Simulation summary

Crystal; Space group; System; Functional; Result; lab value
Cu₂STe; I4̄2d, tetragonal; -; GGA-PBEsol; softest optical mode frequency at q = 0 (negative if unstable) 57.03 1/cm; -
AuNiSn₄; P4/mmm, tetragonal; -; PET-OMat-S (machine-learned potential); softest optical mode frequency at q = 0 (negative if unstable) 48.07 1/cm; -
Al₃Ga₂Hg₃Pd; P6̄2m, hexagonal; -; GGA-PBEsol; softest optical mode frequency at q = 0 (negative if unstable) 37.45 1/cm; -
CaO₆SnTe; P312, trigonal; -; GGA-PBEsol; "softest optical mode frequency at q = 0 (negative if unstable) 123.2 1/cm; ⟨ε_∞⟩ 3.616; long-wavelength refractive index n_∞ averaged over polarisation directions 1.902; optical anisotropy Δn (n_e − n_o) -0.185"; -
Ti6N6TeS2; P-31m; -; r²SCAN; softest optical mode frequency at q = 0 (negative if unstable) -143.5 1/cm; -
Fe₂RhZr₃; P4/mmm, tetragonal; -; SevenNet-l3i5 (machine-learned potential); softest optical mode frequency at q = 0 (negative if unstable) 50.19 1/cm; -
AuF₆I; Fm3̄m, cubic; -; PET-MAD-S 1.6 (machine-learned potential); softest optical mode frequency at q = 0 (negative if unstable) 26.61 1/cm; -
GdPdGe; P-62m; -; GGA-PBEsol; softest optical mode frequency at q = 0 (negative if unstable) 87.71 1/cm; -
TiRuO3; R3c; -; PET-OMat-S (machine-learned potential); softest optical mode frequency at q = 0 (negative if unstable) 108.4 1/cm; -
MgS₄Ta₂; Imm2, orthorhombic; -; SevenNet-0 (machine-learned potential); softest optical mode frequency at q = 0 (negative if unstable) 73.64 1/cm; -
Ge₂SiZr; Pmm2, orthorhombic; -; GGA-PBEsol; softest optical mode frequency at q = 0 (negative if unstable) -112.9 1/cm; -
BiLa₆Se₈; Fm3̄m, cubic; -; r²SCAN; softest optical mode frequency at q = 0 (negative if unstable) 48.93 1/cm; -
CuGaHg₂S₄; I4̄2m, tetragonal; -; GGA-PBEsol; softest optical mode frequency at q = 0 (negative if unstable) 42.81 1/cm; -
CuHf₄Rh; Cmmm, orthorhombic; -; PET-MAD-S 1.6 (machine-learned potential); softest optical mode frequency at q = 0 (negative if unstable) 69.65 1/cm; -
tungsten disulfide (WS₂); -; ultrathin sheet, -1% in-plane biaxial strain; r²SCAN; softest optical mode frequency at q = 0 (negative if unstable) 297.6 1/cm; -
BaB2O4; R3c; +1% uniaxial strain along [0001]; r²SCAN; "softest optical mode frequency at q = 0 (negative if unstable) 51.86 1/cm; ⟨ε_∞⟩ 2.677; long-wavelength refractive index n_∞ averaged over polarisation directions 1.636; optical anisotropy Δn (n_e − n_o) -0.118"; "unstrained BaB2O4 (R3c): refractive index 1.67 (single crystal); unstrained BaB2O4 (β, R3c): size of the birefringence 0.11 (single crystal, approximate)"